Computed values

Compound & Symmetry & Functional & Remark & Mean electron mass [electron masses] \\
\hline
Y₂SSe₂ & R3̄m, No. 166 & rVV10 & - & 0.60 \\
SnCaTe₂ & P4/mmm, No. 123 & r2SCAN meta-GGA & - & 0.11 \\
SrRb₂O₂ & P3̄m1, No. 164 & r2SCAN meta-GGA & - & 0.34 \\
Bi4Se4IBr2Cl & Cm & DFT-LDA & - & 0.25 \\
Sn₂CdZnP₃As & P1, No. 1 & r2SCAN meta-GGA & - & 0.06 \\
BeMgGe₂As₄ & I4̄, No. 82 & GGA-PBEsol & - & 0.19 \\
Bi4Sb2S3 & P-3m1 & rVV10 & - & 0.09 \\
HgPbK₂Cl₆ & R3, No. 146 & GGA-PBEsol & - & 0.46 \\
Ga₄HgAs₄S & R3m, No. 160 & GGA-PBEsol & doubtful: the gap is so narrow that the bands may be inverted & 0.02 \\
Ga₅BN₆ & P3m1, No. 156 & HSE06 hybrid DFT & - & 0.24 \\
InAl4As4Sb & R3m & optB86b-vdW & - & 0.08 \\
Pd₂Rb₄SeS₃ & Cm, No. 8 & HSE06 hybrid DFT & doubtful & 0.69 \\